{"compound": "Ba₂ZrTiO₆", "space_group": "P4/mmm", "system": "biaxial ε∥ = -2.25%, (001) plane", "method": "GGA-PBE", "CBM effective mass [m_e]": 0.61}
{"compound": "scandium(III) selenide", "space_group": "R3̄m", "method": "GGA-PBEsol", "CBM effective mass [m_e]": 0.52}
{"compound": "CsAlSeTe", "space_group": "Fmmm", "system": "+3% [010] uniaxial strain, lateral dimensions fixed", "method": "GGA-PBE", "remark": "doubtful", "CBM effective mass [m_e]": 0.47}
{"compound": "K₂TaNbO₆", "space_group": "P4/mmm", "system": "under 2 GPa", "method": "rev-vdW-DF2", "remark": "doubtful", "CBM effective mass [m_e]": 0.39}
{"compound": "Cu2InGaO4", "space_group": "P-3m1", "system": "at 6 GPa", "method": "PW91", "CBM effective mass [m_e]": 0.48}
{"compound": "diopside (CaMgSi2O6)", "space_group": "C2/c", "system": "-1% biaxial strain in the (001) plane", "method": "GGA-PBEsol", "CBM effective mass [m_e]": 0.43}
{"compound": "rhombohedral barium titanate", "lab value": "BaTiO3 (phase not stated): electron mass 10 m_e (smallest effective mass, slightly oxygen-deficient)", "method": "GGA-PBEsol", "CBM effective mass [m_e]": 1.13}
{"compound": "HfZr₂TiO₈", "space_group": "C222", "system": "biaxial ε∥ = -1%, (001) plane", "method": "GGA-PBE", "CBM effective mass [m_e]": 0.84}
{"compound": "tantalum pentoxide", "space_group": "Pmmn", "system": "biaxial ε∥ = -2.25%, (100) plane", "method": "rev-vdW-DF2", "CBM effective mass [m_e]": 0.41}
{"compound": "YSc₄InN₆", "space_group": "C2/m", "system": "biaxial ε∥ = +0.8%, (001) plane", "method": "GGA-PBEsol", "remark": "doubtful", "CBM effective mass [m_e]": 0.32}
{"compound": "SrCaHf₂O₆", "space_group": "I4̄2m", "system": "biaxial ε∥ = -3.6%, (001) plane", "method": "GLLB-SC", "CBM effective mass [m_e]": 1.05}
{"compound": "Li₃BiO₄", "space_group": "Pmn2₁", "method": "BLYP", "CBM effective mass [m_e]": 0.58}
{"compound": "hexagonal lanthanum oxide", "space_group": "P3̄m1", "system": "+2% [0001] uniaxial strain, lateral dimensions fixed", "method": "r2SCAN+D3(BJ)", "remark": "doubtful", "CBM effective mass [m_e]": 1.37}
{"compound": "LiGaO2", "space_group": "P41212", "system": "on the lattice of LiAlO2", "method": "GGA-PBEsol", "CBM effective mass [m_e]": 0.41}
{"compound": "BaSrF₄", "space_group": "P4/nmm", "method": "vdW-DF-cx", "CBM effective mass [m_e]": 0.50}
{"compound": "BaMg₂PAs", "space_group": "P4mm", "method": "WC", "CBM effective mass [m_e]": 0.36}
{"compound": "Ga6Te2Se3S", "space_group": "Cm", "method": "r2SCAN+D3(BJ)", "CBM effective mass [m_e]": 0.20}
{"compound": "Ag₃AsSe₃", "space_group": "R3c", "system": "biaxial ε∥ = -3%, (0001) plane", "method": "GGA-PBE", "CBM effective mass [m_e]": 0.35}
{"compound": "cubic perovskite PbSnO3", "space_group": "Pm-3m", "system": "+2% uniaxial strain along [001]", "method": "GGA-PBEsol", "CBM effective mass [m_e]": 0.24}
{"compound": "LuGaO₃", "space_group": "I4/mcm", "method": "GGA-PBEsol", "CBM effective mass [m_e]": 0.33}
{"compound": "AgAuF4", "space_group": "I4/mcm", "system": "on the lattice of NaAuF4", "method": "PBE+D3(BJ)", "CBM effective mass [m_e]": 1.33}
{"compound": "Al₁₂As₉SbP₂", "space_group": "Pm", "system": "biaxial ε∥ = +1.2%, (010) plane", "method": "GGA-PBEsol", "remark": "doubtful", "CBM effective mass [m_e]": 0.32}
{"compound": "SnSiO4", "space_group": "F-43m", "method": "DFT-LDA", "CBM effective mass [m_e]": 0.48}
{"compound": "ScGaAlN₃", "space_group": "P3m1", "method": "GGA-PBE", "CBM effective mass [m_e]": 0.28}
{"compound": "Sr2HfPbO6", "space_group": "P4/mmm", "method": "GGA-PBE", "CBM effective mass [m_e]": 0.18}
{"compound": "Cd₅Zn₂SSe₆", "space_group": "R3m", "system": "biaxial ε∥ = +4.5%, (101̄0) plane", "method": "GGA-PBEsol", "remark": "doubtful: the gap is so narrow that the bands may be inverted", "CBM effective mass [m_e]": 0.05}
{"compound": "Zr₂S₃Se", "system": "ultrathin sheet, -0.8% in-plane biaxial strain", "method": "GGA-PBEsol", "remark": "doubtful", "CBM effective mass [m_e]": 1.02}
{"compound": "Cd₇HgSe₆Te₂", "space_group": "Amm2", "method": "PBE+D3", "remark": "doubtful: the gap is so narrow that the bands may be inverted", "CBM effective mass [m_e]": 0.03}
{"compound": "Sn2Ge3SiN8", "space_group": "C2", "system": "+2.4% biaxial strain in the (001) plane", "method": "PBE+D3", "CBM effective mass [m_e]": 0.16}
{"compound": "W₃MoSe₈", "space_group": "Pmm2", "method": "GLLB-SC", "remark": "doubtful", "CBM effective mass [m_e]": 0.71}
{"compound": "Ga₅PAs₄", "space_group": "R3m", "method": "r²SCAN", "CBM effective mass [m_e]": 0.07}
{"compound": "SnCSi₂O₈", "space_group": "P3", "system": "at the lattice parameters of GeCSi₂O₈", "method": "GGA-PBE", "CBM effective mass [m_e]": 0.76}